crystal	space group	system	theory	defect formation energy [eV]
triclinic Sn<sub>4</sub>Ge<sub>4</sub>SeTe<sub>7</sub>	P1	neutral antisite Te on the Ge sublattice (site 2 of 4), 32-atom cell, from the pure elements	MACE-MPA-0 (machine-learned potential)	0.61
monoclinic TaNb<sub>7</sub>AsP<sub>7</sub>	P2	neutral Nb-site vacancy (site 1 of 5), 32-atom cell, from the pure elements	PBEsol	4.87